Calculated properties

| formula | space group | system | theory | result |
|---|---|---|---|---|
| MnCoFe3Ni3 | #107 | - | DFT-PBEsol | density of states within about 0.4 eV of the Fermi level 1.322 states/eV per atom; spin polarisation near the Fermi level -1.58 %; largest spin moment on one atom 2.773 μB |
| titanium monotelluride | #129 | neutral C at an interstitial site, 32 atoms per supercell | DFT (LDA) | density of states within about 0.4 eV of the Fermi level 0.793 states/eV per atom |